With r2SCAN, we obtain for the point defect Au_Si in quartz (silica) (space group P3_221) (ground-state configuration in each charge state) (remark: the supercell may bias an open shell's anisotropy; not checked against measurements) a gradient of formation energy against tensile biaxial strain, (001) plane, charge +1, p-type limit (E_F at VBM) of -38 meV/%, a dE_f/dε for uniaxial stress ∥ [100] (ε > 0 in tension, q = +1, E_F = E_VBM, min. over orientations) of -28 meV/% and an upper limit over orientations of the formation energy vs. tensile strain slope, uniaxial stress along [100], charge +1, Fermi energy at the valence band edge of 7 meV/%.
Calculations on vanadium substituting for yttrium in cubic yttrium oxide (ground-state configuration in each charge state) with DD-r2SCAN (remark: the supercell may bias an open shell's anisotropy; not checked against measurements) yield a biaxial strain coefficient of the formation energy, (001) plane, tensile strain positive, charge state q = 0 of 120 meV/%, a strain sensitivity of the defect formation energy under [110] uniaxial tensile stress, signed minimum over orientations (q = 0) of 37 meV/% and a highest slope of formation energy vs. tensile strain among defect orientations, uniaxial stress along [110], charge 0 of 60 meV/%.
With r2SCAN, we obtain for the Cl_O–Ca_Al pair in alpha-alumina (space group R-3c) (ground-state configuration in each charge state) (remark: the supercell may bias an open shell's anisotropy; not checked against measurements) a gradient of formation energy against tensile biaxial strain, (001) plane, charge +2, p-type limit (E_F at VBM) of -473 meV/%, a dE_f/dε for uniaxial stress ∥ [100] (ε > 0 in tension, q = +2, E_F = E_VBM, min. over orientations) of -208 meV/% and an upper limit over orientations of the formation energy vs. tensile strain slope, uniaxial stress along [100], charge +2, Fermi energy at the valence band edge of -108 meV/%.
With DD-r2SCAN, we obtain for the V_O–Ti_Zr pair in baddeleyite (zirconia) (ground-state configuration in each charge state) (remark: the supercell may bias an open shell's anisotropy; not checked against measurements) a gradient of formation energy against tensile biaxial strain, (001) plane, charge +1, p-type limit (E_F at VBM) of 89 meV/% and a first derivative of the defect formation energy with respect to tensile strain, [100] uniaxial stress, q = +1, Fermi level pinned at the top of the valence band of 35 meV/%.
With DD-r2SCAN, we obtain for the V_Al–N_O pair in rhombohedral lanthanum aluminate (ground-state configuration in each charge state) (remark: rough, as the host's stress is far from linear; the pair may not be bound; the supercell may bias an open shell's anisotropy; not checked against measurements) a gradient of formation energy against tensile biaxial strain, (001) plane, charge -3, p-type limit (E_F at VBM) of -240 meV/%, a dE_f/dε for uniaxial stress ∥ [100] (ε > 0 in tension, q = -3, E_F = E_VBM, min. over orientations) of -68 meV/% and an upper limit over orientations of the formation energy vs. tensile strain slope, uniaxial stress along [100], charge -3, Fermi energy at the valence band edge of -40 meV/%.
With r2SCAN, we obtain for the Ti_Hf–Ga_Hf pair in ordered Hf0.5Zr0.5O2 (space group Pc) (ordered alloy, lowest-energy configuration for each charge state) (remark: the pair may not be bound; the supercell may bias an open shell's anisotropy; not checked against measurements) a gradient of formation energy against tensile biaxial strain, (001) plane, charge -3, p-type limit (E_F at VBM) of -57 meV/% and a first derivative of the defect formation energy with respect to tensile strain, [100] uniaxial stress, q = -3, Fermi level pinned at the top of the valence band of 28 meV/%.
Calculations on the point defect Fe_Ge in tetragonal germanium dioxide (ground-state configuration in each charge state) with HSE06 (remark: the supercell may bias an open shell's anisotropy; not checked against measurements) yield a gradient of formation energy against tensile biaxial strain, (001) plane, charge -1, p-type limit (E_F at VBM) of -83 meV/% and a first derivative of the defect formation energy with respect to tensile strain, [100] uniaxial stress, q = -1, Fermi level pinned at the top of the valence band of -23 meV/%.
Calculations on the Sc_Mg–B_Mg pair in magnesium oxide (ground-state configuration in each charge state) with HSE06 (remark: the supercell may bias an open shell's anisotropy; not checked against measurements) yield a minimum dE_f/dε over defect orientations for biaxial tensile strain in the (001) plane, q = +1, E_F at the VBM of -89 meV/%, a (dE_f/dε_∥)_max over orientations, (001) biaxial strain, tension positive, q = +1, E_F = E_VBM of -69 meV/%, a dE_f/dε for uniaxial stress ∥ [110] (ε > 0 in tension, q = +1, E_F = E_VBM, min. over orientations) of -74 meV/% and an upper limit over orientations of the formation energy vs. tensile strain slope, uniaxial stress along [110], charge +1, Fermi energy at the valence band edge of -10 meV/%.